DFT results

formula, symmetry, theory, remark, result, experiment
Na₂Ca₂Ta₃O₁₀, I4/mmm, r2SCAN meta-GGA, -, cell length a 3.950 Å; unit-cell edge length c 28.389 Å, "a = 3.887, c = 28.655 Å (Ruddlesden-Popper n = 3)"
SiHOCH₃* → CH₃O* + SiH* on Si-terminated TaSi₂(101̄2), -, r²SCAN+rVV10//rev-vdW-DF2, the same calculation in rev-vdW-DF2 missed its lab check; the surface itself rearranges, transition-state energy relative to the adsorbed reactant 0.19 eV, -